Calculated properties

tetragonal HfCoRu2C [P4/mmm, tetragonal] was studied in DFT (r2SCAN), where its N(E_F) including spin-orbit coupling equals 0.26 per eV per atom and its E_coh with spin-orbit coupling equals 6.40 eV per atom.

V2Co2Zn [P4/mbm] was studied in DFT (r2SCAN), where its CIE L* equals 82, its color coordinate a* equals 1, its yellowness (b*) equals 0.00 and its metric chroma C*_ab equals 1.

Within DFT (r2SCAN), Y2Pd3 [Immm] is found to have a cell volume per atom of 20.6 Å³ per atom.

tetragonal CaYPd [I4mm, tetragonal] was studied in DFT (r2SCAN), where its ⟨V_Bader⟩(Ca) equals 17.3 Å³, its ⟨V_Bader⟩(Y) equals 28.3 Å³ and its ⟨V_Bader⟩(Pd) equals 36.4 Å³.

tetragonal Ba2AuGa4Al3 [P-4m2, tetragonal] was studied in DFT (r2SCAN), where its formation enthalpy equals -0.46 eV per atom.

Ho2CuGe4O12 [P-1] was studied in r2SCAN+U, where its local magnetic moment on Cu excluding 4f moments equals 0.74 μB.

BaF2 [P-62m] was studied in DFT (r2SCAN), where its bulk modulus B equals 68 GPa. As measured, BaF2 (Fm-3m) has a bulk modulus of 58.4 GPa (298 K, adiabatic, from single-crystal elastic constants, ultrasonic).

Within DFT (r2SCAN), tetragonal Ba2Sr [I4/mmm, tetragonal] is found to have an optical reflectivity R at 450 nm of 50 %, an optical reflectivity R at 550 nm of 52 %, an optical reflectivity R at 633 nm of 58 % and an optical reflectivity R at 650 nm of 57 %.

monoclinic Y2In2Ga [C2/m, monoclinic] was studied in DFT (r2SCAN), where its Ga 4s orbital occupancy per atom equals 1.1, its DOS-weighted average of E − E_F over occupied Ga 4s states equals -6.66 eV, its Ga 4p orbital occupancy per atom equals 2.3 and its DOS-weighted average of E − E_F over occupied Ga 4p states equals -2.82 eV.

orthorhombic Ni5Ga6 [Immm, orthorhombic] was studied in DFT (r2SCAN), where its interband contribution to ε_2 at 3 eV equals 10 and its interband contribution to ε_2 at 5 eV equals 12.

Within DFT (r2SCAN), Y3Ni4 [Immm] is found to have an interband contribution to ε_2 at 0.5 eV of 60, an interband contribution to ε_2 at 0.75 eV of 40, an interband contribution to ε_2 at 1 eV of 33, an interband contribution to ε_2 at 1.25 eV of 30, an interband contribution to ε_2 at 1.5 eV of 28 and an interband contribution to ε_2 at 2 eV of 24.

monoclinic Zr5NbC6 [C2/m, monoclinic] was studied in DFT (r2SCAN), where its ⟨V_Bader⟩(Zr) equals 11.4 Å³, its ⟨V_Bader⟩(Nb) equals 11.5 Å³ and its ⟨V_Bader⟩(C) equals 14.0 Å³.

Within r2SCAN shifted to the HSE06 gap, trigonal CaRuF6 [P312, trigonal] is found to have a RI (long-wavelength limit) of 1.58, a high-frequency dielectric constant of 2.49, a 589 nm refractive index of 1.60, a birefringence in the long-wavelength limit of 0.031, a refractive-index anisotropy at 589 nm of 0.035 and a direct absorption onset at α = 1 μm⁻¹ of 2.59 eV.

Within DFT (r2SCAN), orthorhombic Sc5Ga2As [Amm2, orthorhombic] is found to have a Sc 3d orbital occupancy per atom of 1.8, a DOS-weighted average of E − E_F over occupied Sc 3d states of -1.44 eV, a Ga 4s orbital occupancy per atom of 1.3, a DOS-weighted average of E − E_F over occupied Ga 4s states of -6.22 eV, a Ga 4p orbital occupancy per atom of 2.8 and a DOS-weighted average of E − E_F over occupied Ga 4p states of -1.60 eV.

monoclinic K5OsO6 [C2/m, monoclinic] was studied in DFT (r2SCAN), where its conduction-band effective mass equals 7.50 m₀.

monoclinic Rb2Cu2MnTe4 [C2/m, monoclinic] was studied in r2SCAN+rVV10, where its nearest-neighbour bond length d(Cu–Te) equals 2.53 Å, its nearest-neighbour bond length d(Cu–Mn) equals 2.74 Å and its nearest-neighbour bond length d(Rb–Te) equals 3.65 Å.